Simulation summary

According to B3LYP-D4/C-PCM, the breaking of the Mo-O bond in a cluster model of MoO$_{3}$, MoO$_{2}$(OH)-OMoO$_{2}$OH, on reaction with F⁻ in the aqueous phase (3 further explicit waters, etchant at 1 mol/L, a path on which the metal first binds the new group) (remark: this method missed its lab check; the vibrations don't confirm a saddle; the metal has fewer neighbors than in many solids, so may react far more easily than its film; the metal may hold too few waters; ωB97M-V's barriers on metals are below measured ones; forms with a further bridge, which can be much lower, were left out) has a Gibbs energy rise at 25 °C (between the two points that set ωB97M-V's barrier) of 22.2 kJ/mol.

At the B3LYP-D4/C-PCM level, the aqueous cleavage of the Ge-Si bond of Ge(SiH3)(OH)2-SiH3 (a cluster model of SiGe) by NH2O⁻ (3 further explicit waters, etchant at 1 mol/L, associative path) (remark: this method missed its lab check; ωB97M-V's barriers for Ge and SiGe are far above those from measured etch rates) shows a Gibbs energy rise at 25 °C (between the two points that set ωB97M-V's barrier) of 105.0 kJ/mol.

According to B3LYP-D4/C-PCM, the aqueous cleavage of the Ga-N bond of GaCl2(H2O)-NH2 (a cluster model of GaN) by H3PO4 (3 further explicit waters, etchant at 1 mol/L, a path on which the metal first binds the new group) (remark: this method missed its lab check; the metal has fewer neighbors than in many solids, so may react far more easily than its film; the metal may hold too few waters; ωB97M-V's barriers on metals are below measured ones) has a Gibbs energy rise at 25 °C (between the two points that set ωB97M-V's barrier) of 59.8 kJ/mol.

At the B3LYP-D4/C-PCM level, the breaking of the Si-O bond in a cluster model of SiO$_{2}$, Si(OH)$_{3}$-OSi(OH)F$_{2}$, on reaction with F⁻ in the aqueous phase (3 further explicit waters, etchant at 1 mol/L, associative path) (remark: this method missed its lab check) shows a Gibbs energy rise at 25 °C (between the two points that set ωB97M-V's barrier) of 49.9 kJ/mol.

At the B3LYP-D4/C-PCM level, the aqueous cleavage of the Si-Si bond of Si(SiH3)3-SiH3 (a cluster model of silicon) by F⁻ (3 further explicit waters, etchant at 1 mol/L, direct path with no adduct) (remark: this method missed its lab check) shows a Gibbs energy rise at 25 °C (between the two points that set ωB97M-V's barrier) of 158.2 kJ/mol.

According to B3LYP-D4/C-PCM, the breaking of the Ge-Te bond in a cluster model of GeTe, GeH$_{2}$(OH)-TeGeH$_{3}$, on reaction with HBr in the aqueous phase (3 further explicit waters, etchant at 1 mol/L, its parts already together, direct path with no adduct) (remark: this method missed its lab check; the vibrations don't confirm a saddle) has a Gibbs energy rise at 25 °C (between the two points that set ωB97M-V's barrier) of 70.5 kJ/mol.

At the B3LYP-D4/C-PCM level, Si-N bond breaking by OH⁻ (aqueous, SiO_xN_y cluster model Si(OSiH$_{3}$)(NH$_{2}$)$_{2}$-NHSiH$_{3}$) (3 further explicit waters, etchant at 1 mol/L, associative path) (remark: this method missed its lab check; ωB97M-V's Si-N barriers are far below those from measured etch rates) shows a Gibbs energy rise at 25 °C (between the two points that set ωB97M-V's barrier) of 60.1 kJ/mol.

At the B3LYP-D4/C-PCM level, the aqueous cleavage of the Ge-O bond of Ge(OH)3-OSi(OH)3 (a cluster model of SiGe's oxide) by HF with H3O⁺ (3 further explicit waters, etchant at 1 mol/L, its parts already together, associative path) (remark: this method missed its lab check) shows a Gibbs energy rise at 25 °C (between the two points that set ωB97M-V's barrier) of 18.7 kJ/mol.

At the B3LYP-D4/C-PCM level, aqueous-phase scission of the silicon–oxygen bond in Si(OH)$_{3}$-OSiH$_{3}$ (a molecular model for SiO$_{2}$) by the HF$_{2}$⁻ ion (2 further explicit waters, etchant at 1 mol/L, associative path) (remark: this method missed its lab check) shows a Gibbs energy rise at 25 °C (between the two points that set ωB97M-V's barrier) of 53.3 kJ/mol.

According to B3LYP-D4/C-PCM, Si–O bond cleavage in Si(OSiH$_{3}$)F$_{2}$-OSiH$_{3}$ (SiO$_{2}$ cluster model) by HF$_{2}$⁻ and NH$_{4}$⁺ in aqueous solution (3 further explicit waters, etchant at 1 mol/L, its parts already together, associative path) (remark: this method missed its lab check) has a Gibbs energy rise at 25 °C (between the two points that set ωB97M-V's barrier) of 50.9 kJ/mol.

According to B3LYP-D4/C-PCM, the aqueous cleavage of the Si-O bond of Si(OH)3-OPO(OH)2 (a cluster model of phosphosilicate glass) by water (helped by H3PO4) (3 further explicit waters, etchant at 1 mol/L, associative path) (remark: this method missed its lab check) has a Gibbs energy rise at 25 °C (between the two points that set ωB97M-V's barrier) of 66.5 kJ/mol.

According to B3LYP-D4/C-PCM, the breaking of the Si-O bond in a cluster model of SiO$_{2}$, Si(OH)F$_{2}$-OSiH$_{3}$, on reaction with NH$_{3}$ in the aqueous phase (3 further explicit waters, etchant at 1 mol/L, associative path) (remark: this method missed its lab check) has a Gibbs energy rise at 25 °C (between the two points that set ωB97M-V's barrier) of 80.6 kJ/mol.

According to B3LYP-D4/C-PCM, the aqueous cleavage of the Si-O bond of Si(OSiH3)F2-OSiH3 (a cluster model of SiO2) by F⁻ (3 further explicit waters, etchant at 1 mol/L, associative path) (remark: this method missed its lab check) has a Gibbs energy rise at 25 °C (between the two points that set ωB97M-V's barrier) of 55.3 kJ/mol.

According to B3LYP-D4/C-PCM, the aqueous oxidation of the Si-Si bond of SiH2-SiH2 in the ring SiH2(SiH2)5 (a cluster model of amorphous silicon) by HO2⁻ (3 further explicit waters, etchant at 1 mol/L, multistep oxidation) (remark: this method missed its lab check) has a Gibbs energy rise at 25 °C (between the two points that set ωB97M-V's barrier) of 60.0 kJ/mol.

At the B3LYP-D4/C-PCM level, aqueous-phase Si–N bond breaking by HF in silicon nitride modeled by the Si(NH2)3-NHSi(OH)3 cluster (plus 3 explicit H2O, etchant conc. 1 M, proceeding associatively) (remark: this method missed its lab check; probably overstates the barrier, as another protonated group would leave first; ωB97M-V's Si-N barriers are far below those from measured etch rates) shows a Gibbs energy rise at 25 °C (between the two points that set ωB97M-V's barrier) of 36.3 kJ/mol.

At the B3LYP-D4/C-PCM level, the aqueous cleavage of the Si-C bond of Si(CH3)3-CH3 (a cluster model of a low-k organosilicate) by water (3 further explicit waters, in pure water, dissociative path) (remark: this method missed its lab check) shows a Gibbs energy rise at 25 °C (between the two points that set ωB97M-V's barrier) of 213.0 kJ/mol.